{"formula": "ZnTe2(302)", "sg": "Pa-3", "xc": "r²SCAN+rVV10", "surface energy γ [J m⁻²]": 0.38}
{"formula": "Na2Sr2(SO4)3", "sg": "I2_13", "xc": "HSE06 hybrid DFT", "net magnetization [μB/atom]": 0.00}
{"formula": "MgGa2N2", "sg": "P3m1", "xc": "HSE06 hybrid DFT", "calculated E_gap [eV]": 2.11}
{"formula": "SiC3", "sg": "P42/nmc", "xc": "r2SCAN meta-GGA", "formation energy from the elements [eV atom⁻¹]": 0.85}
{"formula": "Sc3HfN4", "sg": "C2/m", "xc": "r2SCAN meta-GGA", "rms Fermi velocity [10⁵ m/s]": 8.10, "a-axis plasma frequency [eV]": 4.93, "ħω_p,b [eV]": 4.98, "plasma energy along the c direction [eV]": 4.42}
{"formula": "SrWSiN4", "sg": "P6_3", "xc": "r2SCAN meta-GGA", "volumetric mass density [g/cc]": 5.54, "atomisation energy per atom [eV atom⁻¹]": 5.89}
{"formula": "LaAcSb2", "sg": "R-3m", "xc": "r2SCAN meta-GGA", "bulk modulus K [GPa]": 53}
{"formula": "Ti2VO4", "sg": "Fdd2", "xc": "r²SCAN+U", "bulk modulus K [GPa]": 176}